Calculated properties

potassium tantalate [Pm-3m] (relaxed from P4mm) was studied in GGA-PBEsol, where its energy relative to the Pm-3m structure equals 0.00 meV/atom, its Poisson's ratio (Hill average) equals 0.239, its longitudinal speed of sound in a polycrystal equals 7.325 km/s, its transverse speed of sound in a polycrystal equals 4.290 km/s and its elastic Debye temperature equals 606.9 K. As measured, it has a Poisson's ratio of 0.27 and a Debye temperature of 594 K (cubic perovskite, from elastic constants, low-temperature limit).

Au3Cu [I4/mmm] was studied in LAK (remark: doubtful: it includes the strain energy of another functional's geometry), where its energy relative to the Pm-3m structure equals 1.37 meV/atom.

orthorhombic cesium lead bromide was studied in PBEsol+D3(BJ) (remark: doubtful: it includes the strain energy of another functional's geometry), where its energy relative to the Pm-3m structure equals -48.64 meV/atom.

Li3N [P6/mmm] was studied in PET-OMAD-S (machine-learned potential), where its energy relative to the Pm-3m structure equals -12.18 meV/atom.